First-principles data

CH₂NH on a C54 TiSi₂(131) surface terminated by both Si and Ti atoms (indexed with a < b < c)
functional: RPBE//rev-vdW-DF2
remark: the same calculation in rev-vdW-DF2 missed its lab check on binding energies
Gibbs adsorption energy within the harmonic approximation at 200 °C and 10 Pa: -0.09 eV
Gibbs adsorption energy within the harmonic approximation at 300 °C and 10 Pa: 0.18 eV
Gibbs adsorption energy within the harmonic approximation at 400 °C and 10 Pa: 0.46 eV

TiF4 adsorbed on Al-terminated Al3Ti(110)
functional: RPBE//rev-vdW-DF2
remark: the same calculation in rev-vdW-DF2 missed its lab check on binding energies
Gibbs adsorption energy within the harmonic approximation at 200 °C and 10 Pa: 0.11 eV
Gibbs adsorption energy within the harmonic approximation at 300 °C and 10 Pa: 0.39 eV
Gibbs adsorption energy within the harmonic approximation at 400 °C and 10 Pa: 0.66 eV

iPr-dad adsorbed on Al/Ni-terminated NiAl(110), iPr-dad: 1,4-diisopropyl-1,4-diazabutadiene
functional: r2SCAN+rVV10//rev-vdW-DF2
remark: the same calculation in rev-vdW-DF2 missed its lab check on binding energies
Gibbs adsorption energy within the harmonic approximation at 200 °C and 10 Pa: -0.91 eV
Gibbs adsorption energy within the harmonic approximation at 300 °C and 10 Pa: -0.59 eV
Gibbs adsorption energy within the harmonic approximation at 400 °C and 10 Pa: -0.29 eV

NiCp(NO) adsorbed on Ni-terminated δ-Ni2Si(100) (axes b < a < c)
functional: RPBE//rev-vdW-DF2
remark: the same calculation in rev-vdW-DF2 missed its lab check on binding energies
Gibbs adsorption energy within the harmonic approximation at 200 °C and 10 Pa: -0.02 eV
Gibbs adsorption energy within the harmonic approximation at 300 °C and 10 Pa: 0.26 eV
Gibbs adsorption energy within the harmonic approximation at 400 °C and 10 Pa: 0.53 eV

EtCpH adsorbed on Al/Co-terminated CoAl(110), EtCpH: 1-ethylcyclopentadiene
functional: optB88-vdW//rev-vdW-DF2
remark: the same calculation in rev-vdW-DF2 missed its lab check on binding energies
Gibbs adsorption energy within the harmonic approximation at 200 °C and 10 Pa: -0.37 eV
Gibbs adsorption energy within the harmonic approximation at 300 °C and 10 Pa: -0.06 eV
Gibbs adsorption energy within the harmonic approximation at 400 °C and 10 Pa: 0.24 eV

SiH₃N(C(CH₃)(NCH(CH₃)₂))(CH(CH₃)₂) on the Co/Si-terminated CoSi(100) surface
functional: rev-vdW-DF2
remark: this method missed its lab check on binding energies; some starts fell apart, so it may be short-lived
Gibbs adsorption energy within the harmonic approximation at 200 °C and 10 Pa: -0.94 eV
Gibbs adsorption energy within the harmonic approximation at 300 °C and 10 Pa: -0.62 eV
Gibbs adsorption energy within the harmonic approximation at 400 °C and 10 Pa: -0.29 eV

Al(C₂H₅)Cl₂/θ-CuAl₂(001) (Al-terminated)
functional: RPBE//rev-vdW-DF2
remark: the same calculation in rev-vdW-DF2 missed its lab check on binding energies
Gibbs adsorption energy within the harmonic approximation at 200 °C and 10 Pa: 0.50 eV
Gibbs adsorption energy within the harmonic approximation at 300 °C and 10 Pa: 0.77 eV
Gibbs adsorption energy within the harmonic approximation at 400 °C and 10 Pa: 1.03 eV

MoOBr adsorbed on Mo(321)
functional: r2SCAN+rVV10//rev-vdW-DF2
remark: the same calculation in rev-vdW-DF2 missed its lab check on binding energies; some starts fell apart, so it may be short-lived
Gibbs adsorption energy within the harmonic approximation at 200 °C and 10 Pa: -5.68 eV
Gibbs adsorption energy within the harmonic approximation at 300 °C and 10 Pa: -5.38 eV
Gibbs adsorption energy within the harmonic approximation at 400 °C and 10 Pa: -5.09 eV

CH₃Br on Si-terminated NbSi₂(101̄2)
functional: r2SCAN+rVV10//rev-vdW-DF2
remark: the same calculation in rev-vdW-DF2 missed its lab check on binding energies
Gibbs adsorption energy within the harmonic approximation at 200 °C and 10 Pa: 0.57 eV
Gibbs adsorption energy within the harmonic approximation at 300 °C and 10 Pa: 0.78 eV
Gibbs adsorption energy within the harmonic approximation at 400 °C and 10 Pa: 1.00 eV

CpH(ads) on Ru(101̄1)
functional: rev-vdW-DF2
remark: this method missed its lab check on binding energies; some starts fell apart, so it may be short-lived
Gibbs adsorption energy within the harmonic approximation at 200 °C and 10 Pa: -1.42 eV
Gibbs adsorption energy within the harmonic approximation at 300 °C and 10 Pa: -1.13 eV
Gibbs adsorption energy within the harmonic approximation at 400 °C and 10 Pa: -0.85 eV

Al(CH3CH(CH2)CH3)Br2 adsorbed on Al-terminated Al3Ta(110)
functional: r2SCAN+rVV10//rev-vdW-DF2
remark: the same calculation in rev-vdW-DF2 missed its lab check on binding energies
Gibbs adsorption energy within the harmonic approximation at 200 °C and 10 Pa: -0.90 eV
Gibbs adsorption energy within the harmonic approximation at 300 °C and 10 Pa: -0.61 eV
Gibbs adsorption energy within the harmonic approximation at 400 °C and 10 Pa: -0.33 eV

O₂* on the Si-terminated hexagonal MoSi₂(101̄1) surface
functional: r2SCAN+rVV10//rev-vdW-DF2
remark: the same calculation in rev-vdW-DF2 missed its lab check on binding energies
Gibbs adsorption energy within the harmonic approximation at 200 °C and 10 Pa: -1.66 eV
Gibbs adsorption energy within the harmonic approximation at 300 °C and 10 Pa: -1.42 eV
Gibbs adsorption energy within the harmonic approximation at 400 °C and 10 Pa: -1.17 eV

CH3CH2CH2CH3 adsorbed on Al/Rh-terminated RhAl(110)
functional: rev-vdW-DF2
remark: this method missed its lab check on binding energies
Gibbs adsorption energy within the harmonic approximation at 200 °C and 10 Pa: 0.63 eV
Gibbs adsorption energy within the harmonic approximation at 300 °C and 10 Pa: 0.86 eV
Gibbs adsorption energy within the harmonic approximation at 400 °C and 10 Pa: 1.09 eV

cyclo-CH₂CH₂CH₂CH₂CH₂CH₂CHCH adsorbed on Rh(111)
functional: optB88-vdW//rev-vdW-DF2
remark: the same calculation in rev-vdW-DF2 missed its lab check on binding energies
Gibbs adsorption energy within the harmonic approximation at 200 °C and 10 Pa: -0.37 eV
Gibbs adsorption energy within the harmonic approximation at 300 °C and 10 Pa: -0.09 eV
Gibbs adsorption energy within the harmonic approximation at 400 °C and 10 Pa: 0.18 eV

Al(C₂H₅)Cl₂ adsorbed at the Al-terminated γ-TiAl(110) surface
functional: RPBE//rev-vdW-DF2
remark: the same calculation in rev-vdW-DF2 missed its lab check on binding energies
Gibbs adsorption energy within the harmonic approximation at 200 °C and 10 Pa: 0.38 eV
Gibbs adsorption energy within the harmonic approximation at 300 °C and 10 Pa: 0.65 eV
Gibbs adsorption energy within the harmonic approximation at 400 °C and 10 Pa: 0.91 eV

HCHO adsorbate on a Sc/Si-terminated ScSi(010) slab (bulk axes c < a < b)
functional: RPBE//rev-vdW-DF2
remark: the same calculation in rev-vdW-DF2 missed its lab check on binding energies
Gibbs adsorption energy within the harmonic approximation at 200 °C and 10 Pa: -0.39 eV
Gibbs adsorption energy within the harmonic approximation at 300 °C and 10 Pa: -0.13 eV
Gibbs adsorption energy within the harmonic approximation at 400 °C and 10 Pa: 0.11 eV